GeSi2 in Imma, at 1.5 GPa; GFN1-xTB (tight binding); cell volume per atom 22 A^3/atom